Calculated properties

1. Ag4HgGe2S7 [Cc], Pt substituting for Ag (site 4 of 4), 1 in 8: HSE06 (remark: doubtful: it includes the strain energy of another functional's geometry) substitutional energy 1.44 eV
2. IrCo$_6$Ni [P$\bar{6}$m2, no. 187], H$_{\mathrm{i}}^{0}$ defect, 24-site supercell, all Δμ = 0 relative to the elemental phases: MACE-MPA-0 (machine-learned potential) E$_{form}$ 0.01 eV
3. (1 0 1) Ta$_5$Pd surface [P4/mmm, no. 123], film thickness 12.4 Å: HISS+SOC workfunction 3.68 eV
4. LuPt$_2$Si$_2$ [P4/nmm, no. 129], Hf$_{\mathrm{Lu}}$ defect, site fraction 1/8: r²SCAN+SOC substitutional energy 1.29 eV
5. K$_2$BaThS$_4$ [P2/m, no. 10], Kr$_{\mathrm{i}}^{0}$ defect, 32-site supercell, all Δμ = 0 relative to the elemental phases: PBEsol E$_{form}$ 1.84 eV
6. ordered Sn$_{0.5}$Ge$_{0.5}$ [Cm, no. 8]: LDA N(E) within ~0.4 eV of E$_F$ 0.079 states/eV per atom
7. LaPd8Cu4 [C2/m], Cd substituting for Pd (12-fold site), 1 in 16: r2SCAN N(E) within ~0.4 eV of E$_F$ 0.444 states/eV per atom
8. SnGe2SiO8 [P2/m]: r2SCAN a-axis lattice constant 4.412 Å, b-axis lattice constant 2.909 Å, c lattice constant 8.952 Å
9. (1 1 0) CsRbTe$_3$ surface [Cmc2$_1$, no. 36], film thickness 20.5 Å: AM05 E$_{vac}$ − E$_{CBM}$ 2.95 eV
10. titanium aluminide [Pmma, no. 51]: PBEsol heat of formation -0.32 eV atom⁻¹; vs experiment: TiAl (γ, P4/mmm): formation enthalpy = -75.32 kJ/mol, or -0.3903 eV/atom (300 K)
11. Hf$_3$Ti$_2$In$_3$ [P6$_3$/mcm, no. 193]: PBEsol elastic stiffness constant C$_{33}$ 176.6 GPa, elastic stiffness constant C$_{44}$ 53.84 GPa, Poisson's ratio (Voigt–Reuss–Hill average) 0.302
12. SrCaSi$_2$N$_2$ [P2$_1$/m, no. 11]: N12 heat of formation -0.66 eV atom⁻¹